Within PET-OMAD-S (machine-learned potential), the niobium platinum germanide NbPtGe [#186] (remark: without LO-TO splitting) is found to have a highest Γ-point phonon frequency of 233 cm^-1.
the scandium indium aluminum nitride ScInAl2N4 [#166] (at 2.5 gigapascals) was studied in r²SCAN (remark: without LO-TO splitting), where its highest Γ-point phonon frequency equals 753 cm^-1.